When Al replacing Zn (Al_{Zn}) in cesium zinc phosphide CsZn₄P₃ (No. 123) (sublattice concentration 1/16) is calculated with AM05+U, the calculated HOMO-LUMO gap is 0.000 eV. When Ir replacing Li (Ir_{Li}) in ilmenite-type LiNbO₃ (sublattice concentration 1/8) is calculated with HSE06, the calculated HOMO-LUMO gap is 0.000 eV. When V substituting for Mn in Na2MnTeO6 (R3) (1 in 4) is calculated with HSE06, the calculated HOMO-LUMO gap is 3.073 eV, the net spin magnetization integrated over the cell is 10 Bohr magnetons and the maximum site-projected spin moment is 2.771 Bohr magnetons. When AgCuHgSnS₄ (No. 82) is calculated with r2SCAN-L, the calculated HOMO-LUMO gap is 0.000 eV. We ran LDA on the neutral Se vacancy (V_{Se}) (site 1 of 2) in Mo₂S₃Se (No. 160) (36-atom supercell) and found that its calculated HOMO-LUMO gap is 0.056 eV. We ran HSE06 on the neutral Bi vacancy (V_{Bi}) (site 3 of 4) in cadmium gallium bismuth sulfide CdGa₄Bi₄S (No. 8) (30-atom supercell) and found that its calculated HOMO-LUMO gap is 0.000 eV. We ran optB86b-vdW on Pd replacing Zr (Pd_{Zr}) in zirconium telluride ZrTe₅ (No. 63) (Pd doping level: 25%) and found that its calculated HOMO-LUMO gap is 0.000 eV. We ran HSE06 on Ti replacing Bi (Ti_{Bi}) (3-fold site) in pilsenite (Bi₄Te₃) (sublattice concentration 1/16) (remark: doubtful: the moment doesn't fit the electron count, so bands are partly filled on this k-mesh) and found that its calculated HOMO-LUMO gap is 0.000 eV, its net spin magnetization integrated over the cell is 0.500 Bohr magnetons and its maximum site-projected spin moment is 0.665 Bohr magnetons. We ran HSE06 on the neutral O vacancy (V_{O}) in nickel thallium osmium oxide NiTl₂OsO₆ (No. 225) (40-atom supercell) (remark: not the ground state; doubtful: the moment doesn't fit the electron count, so bands are partly filled on this k-mesh) and found that its calculated HOMO-LUMO gap is 0.000 eV, its net spin magnetization integrated over the cell is 7.5 Bohr magnetons and its maximum site-projected spin moment is 1.775 Bohr magnetons. We ran PBEsol on Au replacing Cd (Au_{Cd}) in orthorhombic perovskite CdSnO₃ (sublattice concentration 1/8) and found that its calculated HOMO-LUMO gap is 0.000 eV. When a neutral Cl vacancy (site 3 of 3) in TiCl3 (C2/c) (32-atom cell) is calculated with r2SCAN+D3(BJ)-ATM (remark: doubtful: the smearing may have much effect on the result), the calculated HOMO-LUMO gap is 0.029 eV. We ran AM05 on Mg replacing Ge (Mg_{Ge}) in pyrite-type GeN₂ (Mg doping level: 25%) and found that its calculated HOMO-LUMO gap is 0.000 eV. When W replacing Cu (W_{Cu}) in stannite Cu₂ZnGeSe₄ (No. 121) (sublattice concentration 1/8) is calculated with LDA, the calculated HOMO-LUMO gap is 0.000 eV. When Bi replacing Co (Bi_{Co}) (site 1 of 2) in LiCoSO₄F (No. 2) (sublattice concentration 1/4) is calculated with AM05, the calculated HOMO-LUMO gap is 0.000 eV. When Rh substituting for Sn in L12 Pd3Sn (Pm-3m) (1 in 8) is calculated with N12-SX, the calculated HOMO-LUMO gap is 0.000 eV. We ran r2SCAN on a neutral Ga self-interstitial (Gaᵢ) in intermetallic BaGa (No. 166) (28-atom supercell) and found that its calculated HOMO-LUMO gap is 0.000 eV. We ran rVV10 on a neutral Nb self-interstitial (Nbᵢ) in niobium molybdenum rhenium sulfide NbMo₂ReS₈ (No. 44) (24-atom supercell) and found that its calculated HOMO-LUMO gap is 0.000 eV. We ran DD-RSH-CAM on the neutral N vacancy (V_{N}) (site 4 of 6) in scandium gallium aluminum nitride ScGa₄AlN₆ (No. 156) (36-atom supercell) and found that its calculated HOMO-LUMO gap is 1.584 eV, its net spin magnetization integrated over the cell is 1 Bohr magnetons and its maximum site-projected spin moment is 0.145 Bohr magnetons. We ran RS-DDH on the neutral In vacancy (V_{In}) (site 2 of 2) in CuIn₂Se₃Cl (No. 1) (35-atom supercell) and found that its calculated HOMO-LUMO gap is 1.221 eV, its net spin magnetization integrated over the cell is 1 Bohr magnetons and its maximum site-projected spin moment is 0.310 Bohr magnetons. We ran r2SCAN+rVV10 on Mg replacing Li (Mg_{Li}) (site 1 of 2) in lithium lead fluoride Li₂PbF₆ (No. 146) (sublattice concentration 1/8) (remark: doubtful: a missing or small moment may come from starting with too little spin, or none) and found that its calculated HOMO-LUMO gap is 0.000 eV. We ran DSH on Nb replacing Si (Nb_{Si}) in La₂SiO₅ (No. 14) (sublattice concentration 1/4) and found that its calculated HOMO-LUMO gap is 3.309 eV, its net spin magnetization integrated over the cell is 1 Bohr magnetons and its maximum site-projected spin moment is 0.363 Bohr magnetons. We ran MS0 on a neutral Te-on-Li antisite in LiNbTe2 (P63/mmc) (32-atom cell) and found that its calculated HOMO-LUMO gap is 0.000 eV. When Pb replacing Sn (Pb_{Sn}) (next to 4 S and 2 Se) in a sheet of HfSn₂S₃Se₃ (Pb doping level: 25%) is calculated with LDA, the calculated HOMO-LUMO gap is 0.162 eV. We ran HSE06+D3(BJ) on Ge substituting for Sb (3-fold site) in stibnite Sb2S3 (Pnma) (1 in 16) and found that its calculated HOMO-LUMO gap is 0.914 eV, its net spin magnetization integrated over the cell is 1 Bohr magnetons and its maximum site-projected spin moment is 0.266 Bohr magnetons. We ran PBEsol+D3 on Ga₇As₅Sb₂ (No. 8) and found that its calculated HOMO-LUMO gap is 0.000 eV. We ran DD-RSH-CAM on Co substituting for Nb in rhombohedral KNbO3 (R3m) (1 in 7) and found that its calculated HOMO-LUMO gap is 0.000 eV, its net spin magnetization integrated over the cell is 6 Bohr magnetons and its maximum site-projected spin moment is 3.409 Bohr magnetons. When the neutral In vacancy (V_{In}) (6-fold site) in cadmium zinc indium oxide CdZnIn₄O₈ (No. 160) (28-atom supercell) is calculated with DSH, the calculated HOMO-LUMO gap is 2.141 eV, the net spin magnetization integrated over the cell is 3 Bohr magnetons and the maximum site-projected spin moment is 0.883 Bohr magnetons. We ran r2SCAN+SOC on Zn substituting for Hg (next to 4 Te) in Cd2HgSeTe2 (P3m1) (12.5% Zn) and found that its calculated HOMO-LUMO gap is 0.000 eV. When Sb replacing Se (Sb_{Se}) in SrSeO₃ (No. 62) (Sb doping level: 25%) is calculated with PBEsol, the calculated HOMO-LUMO gap is 0.000 eV. We ran HSE06 on the magnesium vanadium oxide MgVO₃ (No. 63) and found that its calculated HOMO-LUMO gap is 4.028 eV and its maximum site-projected spin moment is 1.025 Bohr magnetons. When Ge replacing As (Ge_{As}) (site 2 of 2) in In₄P₂AsSb (No. 8) (sublattice concentration 1/6) is calculated with HSE06, the calculated HOMO-LUMO gap is 0.000 eV. We ran r2SCAN0 on Cu replacing Hg (Cu_{Hg}) in HgCN₂ (No. 14) (sublattice concentration 1/8) and found that its calculated HOMO-LUMO gap is 3.354 eV, its net spin magnetization integrated over the cell is 1 Bohr magnetons and its maximum site-projected spin moment is 0.737 Bohr magnetons.